When SnB2Te4 (I422) is calculated with RPA@r²SCAN (remark: doubtful: it includes the strain energy of another functional's geometry), the formation energy is 0.12 eV per atom.
When Ba3Fe2PbO9 (P-3m1) is calculated with DFT-r2SCAN, the volume is 13.3 Å³ per atom.
We ran DFT-r2SCAN on α-Fe2O3 (No. 167) and found that its largest spin moment on one atom is 4.183 μB. As measured, it has an ordered moment of 4.9 μB (α, for Fe).
When Sc4CoCu3 (No. 25) is calculated with DFT-PBEsol, the formation energy is -0.25 eV per atom.
We ran DFT-r2SCAN on an isolated sheet of Ga2Te3 (with the lattice vectors of Sb2Te3) and found that its electron affinity is 4.84 eV.
We ran PBEsol+DMFT on Ba3CoNb2O9 (No. 164) and found that its largest lasting moment of a d shell in the paramagnet is 2.835 μB and its largest instantaneous moment of a d shell is 2.872 μB.
We ran r²SCAN-L on GaB3N3P (Imm2) and found that its calculated band gap is 0.00 eV.
We ran MACE-MPA-0 (machine-learned potential) on Hf4CN (No. 65) and found that its formation energy is -0.99 eV per atom.
We ran OFR2 on TiRuAs (P-62m) and found that its formation energy is -0.72 eV per atom.
When W3Se4 (R-3) is calculated with GFN1-xTB (tight binding), the bulk modulus is 35 GPa.
We ran revTPSS on KLiSn4Cl10 (No. 97) (under 4.5 GPa) (remark: doubtful: the result may have an error that comes from the set-up or the analysis) and found that its mean electron effective mass is 0.45 electron masses.
We ran N12 on La2CoSiGe (Cm) (-0.8% uniaxial strain along [100]) and found that its density of states within about 0.2 eV of the Fermi level is 0.846 states/eV per atom.
When C2Cl4N3P (No. 63) (-1% uniaxial strain parallel to [001]) is calculated with r²SCAN+rVV10, the mean electron effective mass is 3.78 electron masses.
When Ir2Si (No. 225) is calculated with vdW-DF-cx, the bulk modulus is 279 GPa.
We ran rVV10 on Y2CoIn8 (No. 123) and found that its density of states within about 0.4 eV of the Fermi level is 0.441 states/eV per atom.
When Pd5SnGe (P4/mmm) is calculated with DFT-PBEsol, the density of states within about 0.2 eV of the Fermi level is 0.166 states/eV per atom.
When Nb3VAs4Te4 (No. 5) (under 2 GPa) is calculated with DFT-r2SCAN, the volume is 20.8 Å³ per atom.
We ran DFT-PBEsol on Pb2SnTiO6 (P4mm) and found that its calculated band gap is 2.22 eV.
When BaCaCdP2 (Cmc21) is calculated with GLLB-SC, the mean electron effective mass is 0.38 electron masses.
When Zn6S5Se (P31m) is calculated with DFT-PBEsol, the formation energy is -0.80 eV per atom.
We ran BEEF-vdW on PdNi2InSb (No. 156) ((0001) biaxial strain, ε = +1%) and found that its volume is 17.4 Å³ per atom.
When Sn4WSe10 (No. 160) is calculated with r²SCAN+rVV10, the density of states within about 0.4 eV of the Fermi level is 0.208 states/eV per atom.
We ran DFT-PBEsol on MgCdS2 (No. 164) and found that its shear modulus (Hill average) is 28.18 GPa, its Young's modulus (Hill average) is 75.61 GPa, its elastic constant C11 is 123.0 GPa, its elastic constant C12 is 59.53 GPa and its elastic constant C13 is 47.19 GPa.
When ZrTiFe2Ir2Ga2 (I222) is calculated with DFT-HSE06, the calculated band gap is 0.58 eV.